- interstitial hydrogen in amorphous InGaZnO4, mean of the samples: HISS (remark: a learned potential made the glass; not checked against measurements; some of its traps are shallow in r2SCAN, and may ionise in a larger cell) (+1/-1) charge transition level below the conduction band minimum, between the most stable site of each charge state -0.27 eV